First-principles data

crystal, system, theory, result
aqueous [TiCl4(H2O)2], "octahedral, singlet", ωB97M-V/SMD//B3LYP-D4 with no outer waters, Ti partial atomic charge (IAO) 1.09 e; average net charge per Cl ligand from IAO population analysis -0.37 e; mean IAO charge of the aqua ligands 0.19 e; intrinsic atomic orbital (IAO) charge of the most positive hydrogen 0.441 e
[TiO(C2H2O4)(H2O)4]2+ (solvent: water), "distorted octahedral, singlet, ligand bound by 1 carboxyl O, protonated at carboxyl O ×2; ligand, in any protonation state: oxalate", ωB97M-V/SMD//B3LYP-D4 with no outer waters, Ti partial atomic charge (IAO) 1.45 e; intrinsic atomic orbital charge on the oxalate ligand 0.18 e; mean IAO charge of the aqua ligands 0.22 e; oxo ligand charge (IAO) -0.52 e; intrinsic atomic orbital (IAO) charge of the most positive hydrogen 0.457 e